Calculated properties

Calculations on CH₃C(C)C(CH)CH₃* → CH₃C(C)C(C)CH₃* + H* on Ru(101̄1) with harmonic transition-state theory on r2SCAN+rVV10//rev-vdW-DF2 (remark: the same calculation in rev-vdW-DF2 missed its lab check on barriers) yield a log10 of the forward rate constant in s⁻¹ (200 °C) of 9.5, a log10 of the forward rate constant in s⁻¹ (300 °C) of 10.2, a log10 of the forward rate constant in s⁻¹ (400 °C) of 10.7 and a log10 of the backward rate constant in s⁻¹ (300 °C, per site at unit coverages) of 3.9.